alpha-quartz SiO2, N_O–N_O pair, charge -1, spin 1/2, about C1 symmetry, nucleus: N with 2 Si at 1.63 to 1.64 Å, part of the defect, 2.68 Å from the atom with the most spin by HSE06 hybrid DFT (remark: HSE06, which gave the structure, may spread the hole too far) -> integrated p spin density inside the atomic PAW sphere 0.247 electrons